Simulation summary

MS-PBEl run on SSe3V8 in I4mm (remark: doubtful: it includes the strain energy of another functional's geometry) finished: energy relative to the composition-weighted average of V2Se and V2S in their P4/nmm forms = -0.700 meV/atom